Computed values

At the EAM (force field) level, tetragonal Ag1 Co4 Ti5 [P4/mmm] (under uniaxial strain of +0.5% in the [110] direction) (remark: doubtful: it relaxed to a cell whose proportions differ from the given one's by over 8%) shows an atomic volume of 14.9 Å³/atom. At the r2SCAN level, Cs4CdZnSn2 [C2/m] shows a density of 4.312 g cm⁻³, a mean distance to the closest neighbouring atom of 3.305 Å, a lattice parameter a of 8.544 Å, a lattice parameter b of 12.08 Å, a cell parameter along the c axis of 7.068 Å and a ∠(a, c) of the conventional cell of 90.73 °. At the HSE06+BSE level, orthorhombic Br4 C1 [Cmc21] shows a lowest direct exciton binding energy of 2.212 eV and an E_opt (first bright exciton) of 3.271 eV. At the MS-PBEl level, Nb2MoS2Se4 [P3m1] (+2.4% uniaxial strain along [11-20]) shows an average DOS within approximately ±0.2 eV of the Fermi level of 0.570 states/eV per atom.